Computed values

r²SCAN gives NiHf$_{5}$Sb$_{3}$ (P6$_{3}$/mcm) an energy of formation of -0.58 eV/atom.